{"formula": "C–N bond scission in CN* to give C* and N* on Mo(110) at a precoverage of 10.7 O/nm²", "case": "periodic surface cell of 1.12 square nanometres", "xc": "r2SCAN+rVV10//rev-vdW-DF2", "remark": "not checked against measurements; the layer rearranges into a higher form than its reference, and a lower one may exist; the layer has a lower arrangement that the search missed", "surface reaction energy ΔE, each adsorbate in its own cell [eV]": -1.00}
{"formula": "N2H4* → 2 NH2* on Cp-precovered Ru(0001) (1.9 Cp/nm²)", "case": "periodic surface cell of 1.59 square nanometres", "xc": "optB88-vdW//rev-vdW-DF2", "remark": "not checked against measurements", "surface reaction energy ΔE, each adsorbate in its own cell [eV]": -1.90}